{"compound": "Immm RbO (011)/R-3c Al2O3 (0001)", "method": "r2SCAN+rVV10 with HSE06 band edges", "valence offset (film less substrate) [eV]": 2.39, "conduction offset (film less substrate) [eV]": -2.30}
{"compound": "Pnnm CaBr2 (110)/P63/mmc MoTe2 (0001)", "method": "r2SCAN+rVV10 with HSE06 band edges", "valence offset (film less substrate) [eV]": -3.01, "conduction offset (film less substrate) [eV]": 1.66}
{"compound": "2D heterostructure SnSe2/PbI2", "method": "r2SCAN+rVV10", "binding energy [meV/Å²]": 10.1, "spacing [Å]": 3.58, "interface dipole [eV]": 0.0778}
{"compound": "P63/mmc Ti2AlN (10-10)/P42/mnm GeO2 (100) interface", "method": "r2SCAN+rVV10 with HSE06 band edges", "remark": "this method failed a lab check: a barrier's change between two metals on one substrate", "electron barrier [eV]": -0.134, "hole barrier [eV]": 3.88}
{"compound": "interface between Al3Lu and Al2O3", "method": "r2SCAN with HSE06 band edges", "remark": "a learned potential made the glass; doubtful", "hole barrier [eV]": 4.78}
{"compound": "Fm-3m Pd (100) grown on Pmn21 Cu2HgSiSe4 (010)", "method": "r2SCAN+rVV10", "remark": "this method failed a lab check: work of separation", "work of separation [J/m²]": 1.63}
{"compound": "P6/mmm SrPd5 (10-10) grown on R-3m KLuS2 (10-14)", "method": "r2SCAN+rVV10", "remark": "this method failed a lab check: work of separation", "work of separation [J/m²]": 1.27}
{"compound": "Zn3Al2S6", "space_group": "C2", "system": "(21-1) surface", "method": "r2SCAN", "surface energy [J/m²]": 0.7}
{"compound": "P42/mnm GeO2 (110) grown on C2/m Ga4GeO8 (001)", "method": "r2SCAN+rVV10", "work of separation [J/m²]": 2.38, "shortest distance across [Å]": 1.88, "interface dipole [eV]": 0.496}
{"compound": "Pm-3n Nb3Pt (110) grown on Fm-3m Au (111)", "method": "r2SCAN+rVV10", "work of separation [J/m²]": 3.90, "shortest distance across [Å]": 2.64, "contact potential [eV]": -1.09}
{"compound": "HfO6Si2", "space_group": "C2/c, No. 15", "method": "r2SCAN", "shear modulus [GPa]": 62, "Young's modulus [GPa]": 155}
{"compound": "Nb0.6Si0.4O2.3/GaN", "method": "r2SCAN with hybrid band edges", "remark": "a learned potential made the glass; this method failed a lab check: barrier for electrons", "electron barrier [eV]": 1.08}
{"compound": "P63/mmc Ti (0001)/Pnma SrCaGe (101) interface, coincidence cell 2", "method": "r2SCAN+rVV10 with HSE06 band edges", "remark": "this method failed a lab check: a barrier's change between two metals on one substrate", "electron barrier [eV]": 0.148, "hole barrier [eV]": 0.708}
{"compound": "fcc Fe", "method": "r2SCAN", "magnetic moment [μB per atom]": 2.8, "lab value": "Fe (fcc, Fm-3m): saturation moment per atom 2.5 μB (film, metastable fcc, epitaxial, high-spin, lattice constant 3.65 A)"}
{"compound": "Im-3m W(111) on P21/c BaO2H2(10-1)", "method": "r2SCAN+rVV10 with HSE06 band edges", "remark": "this method failed a lab check: a barrier's change between two metals on one substrate", "electron barrier [eV]": 2.28, "hole barrier [eV]": 4.20}
{"compound": "P42/nmc ZrO2 (001)/C2/c BiVO4 (010)", "method": "r2SCAN+rVV10 with HSE06 band edges", "valence offset (film less substrate) [eV]": -1.05, "conduction offset (film less substrate) [eV]": 1.50}
{"compound": "Fm-3m NiSi2 (111) grown on P63/mmc CrSb (10-10)", "method": "r2SCAN+rVV10", "work of separation [J/m²]": 1.26, "shortest distance across [Å]": 2.26, "contact potential [eV]": -0.302}
{"compound": "Fm-3m NbN(100) on Fm-3m MgO(100), fit 2", "method": "r2SCAN+rVV10 with HSE06 band edges", "remark": "this method failed a lab check: a barrier's change between two metals on one substrate", "electron barrier [eV]": 2.01, "hole barrier [eV]": 4.68}
{"compound": "P4/nmm ThOTe(001) on C2/m Ga2O3(100)", "method": "r2SCAN+rVV10", "work of separation [J/m²]": 0.343, "shortest distance across [Å]": 3.19, "interface dipole [eV]": -0.384}
{"compound": "Im-3m Na(111) on Fm-3m VH2(111)", "method": "r2SCAN+rVV10", "work of separation [J/m²]": 0.824, "shortest distance across [Å]": 2.24, "contact potential [eV]": -1.86}
{"compound": "Pd(111) on LaScO3(001) (orthorhombic perovskite structure)", "method": "r2SCAN+rVV10", "spacing [Å]": 1.84}
{"compound": "P41212 Ti5Si4 (001) grown on P-421m BaS3 (001)", "method": "r2SCAN+rVV10", "remark": "this method failed a lab check: work of separation", "work of separation [J/m²]": 3.40}
{"compound": "F-43m LiZnP(110) on Pnma Ca3AsN(001), fit 2", "method": "r2SCAN+rVV10", "work of separation [J/m²]": 1.23, "shortest distance across [Å]": 1.98, "interface dipole [eV]": 1.85}
{"compound": "F-43m AlP(110) on R-3c AlF3(10-14)", "method": "r2SCAN+rVV10", "work of separation [J/m²]": 1.03, "shortest distance across [Å]": 1.80, "interface dipole [eV]": -1.40}
{"compound": "P4/nmm LaSF (001) grown on Fd-3m Si (100), coincidence cell 4", "method": "r2SCAN+rVV10", "shortest distance across [Å]": 2.26, "interface dipole [eV]": -0.0771}
{"compound": "GaSb/Hg0.125Mg0.875Se on GaSb(110)", "method": "HSE06 with spin–orbit coupling", "hole barrier from the first layer into the second [eV]": 2.03, "computed first layer's gap [eV]": 0.593, "computed second layer's gap [eV]": 2.40}
{"compound": "Li2Sn3Sr2", "space_group": "Cmcm, No. 63", "method": "r2SCAN", "bulk modulus [GPa]": 33}
{"compound": "GeS3Sr", "space_group": "P21/c, No. 14", "method": "r2SCAN+rVV10", "bulk modulus [GPa]": 35}
{"compound": "Pm-3m LaPd3 (111) grown on P63/mmc InSe (0001)", "method": "r2SCAN+rVV10", "shortest distance across [Å]": 2.41, "interface dipole [eV]": -1.15}
{"compound": "Fm-3m Cu(111) on Cmcm La3TaO7(001), fit 2", "method": "r2SCAN+rVV10 with HSE06 band edges", "remark": "this method failed a lab check: a barrier's change between two metals on one substrate", "electron barrier [eV]": 1.71, "hole barrier [eV]": 3.22}
{"compound": "2D heterostructure MoSeS/SnS", "method": "HSE06 with r2SCAN's spin-orbit shift", "computed lower sheet's gap [eV]": 2.13, "computed upper sheet's gap [eV]": 1.94}
{"compound": "P63/mmc Re (0001)/I41/amd CaCrO4 (100) interface", "method": "r2SCAN+rVV10 with HSE06 band edges", "remark": "this method failed a lab check: a barrier's change between two metals on one substrate", "electron barrier [eV]": 0.188, "hole barrier [eV]": 3.37}